First-principles data

## gas-phase reaction SiH3OC(CF3)(CHC(CF3)(O)) → SiHOC(CF3)(CHC(CF3)(O)) + H2
r²SCAN+rVV10//ωB97M-V results
remark: the same calculation in ωB97M-V missed its lab check on main-group barriers
Eyring activation enthalpy at 298 K (single step): 236.8 kJ/mol

## sixth transition state in the aqueous cleavage of the Si-N bond of Si(NH2)2F-NH2 (a cluster model of silicon nitride) by acid hydrolysis with H3O⁺, 3 further explicit waters, etchant at 1 mol/L, associative path; at this point: Si-N breaks
B3LYP-D4/C-PCM results
Si–N_LG distance (LG: leaving group): 2.837 angstrom
magnitude of the unstable-mode frequency: 150 cm⁻¹

## near-interface As dangling bond backed by Al, Ga and In (one each) in an Al2O3 on As-terminated In0.5Ga0.5As(001) stack, 1.1 Å into the In0.5Ga0.5As from interface 1, the upper As-terminated (001) face of In0.5Ga0.5As against Al2O3
DFT-r2SCAN results
remark: one site in one model; one charge is only metastable; the same calculation in HSE06 failed its lab check on Si and SiC
thermodynamic charge-state transition energy (+1/0) from the valence band top of In0.5Ga0.5As: 0.28 eV
thermodynamic charge-state transition energy (0/-1) from the valence band top of In0.5Ga0.5As: 0.41 eV

## gas-phase ion-pair formation e⁻ + Ga(allyl)Me → GaMe⁺ + allyl⁻ + e⁻
B2GP-PLYP-D3(BJ)//ωB97X-D3(BJ) results
remark: not checked against measurements
thermochemical reaction threshold ΔE(0 K): 8.13 eV

## amorphous Al2O3 film surface with an areal OH density of 7.2/nm², trimethylaluminium adsorbed on a full inhibitor layer of acetic acid (bound by AcOH + OH* → C2H3O2* + H2O; 5.4 per nm²), 1.11 nm² cell, gas at 10 Pa
transition-state theory on r²SCAN+rVV10 results
remark: not checked against measurements; one patch of a glass that a learned potential made; the reference layer relaxed to a lower form; the slab has a lower form; with estimated vibrations
common logarithm of the fraction of sites occupied by the intact molecule at equilibrium at 250 °C, disregarding reactions: -1.9

## InGaZnO4 quenched into the amorphous state at 270 K ps⁻¹, Ga atom (bonded to 4 O; 3.38 Å from the defect) at an O vacancy (charge +2; the missing O was bonded to 1 In and 3 Zn; nearest metals Zn at 1.9 Å, Zn at 2.1 Å, In at 2.6 Å, Zn at 2.9 Å and Ga at 3.3 Å)
HSE06 on r²SCAN geometries results
remark: such values missed their lab check; a learned potential made the glass; includes a lasting rearrangement of the glass
⁷¹Ga C_Q: 32.8 MHz

## Cl⁻ + ZrBr2⁺ ion-pair channel of gas-phase ZrClBr2 under electron impact
ωB97M-V//ωB97X-D3(BJ) results
remark: not checked against measurements
thermochemical reaction threshold ΔE(0 K): 8.80 eV

## hexagonal Laves phase LuRe2, r2SCAN structure
LAK + Boltzmann transport with a constant mean free path results
remark: not checked against measurements
orbital MR (B ⊥ I, Bλ = 100 T nm, three-axis average): 1.7 %
orbital MR (B ⊥ I, Bλ = 1000 T nm, three-axis average): 44 %
orbital magnetoresistance with field parallel to current (average of three axes, B times mean free path = 100 T nm): 0.64 %
orbital magnetoresistance with field parallel to current (average of three axes, B times mean free path = 1000 T nm): 10 %